DFT results

[DFT (PBEsol)] tetragonal Sn3Ge5S2Se4Te2 (I4mm) (remark: doubtful: the cell and its end members may not have kept one structure): Sn4SSe2Te–Ge4SSe2Te mixing energy (P4mm endmembers as reference) = -4.300 meV per atom
[DFT (PBEsol)] tetragonal Sn7GeS2Se4Te2 (I4mm) (remark: doubtful: the cell and its end members may not have kept one structure): Sn4SSe2Te–Ge4SSe2Te mixing energy (P4mm endmembers as reference) = 11.90 meV per atom